Task: estimate the an optimally tuned hybrid (PBE-based) result for Mg2As2O7 (C2/c).
Answer: tuned fraction of short-range exact exchange 32.4 % and WF spread Ω for the orbital used to tune the hybrid 0.85 Å²

Q: What does r2SCAN+rVV10 give for the (001) face of SnVO3(PO4) (P-1) (remark: about 0.9 eV more on a face of like energy)?
A: The ionisation potential from a semi-local functional is 8.58 eV and the χ (semilocal DFT) is 4.85 eV.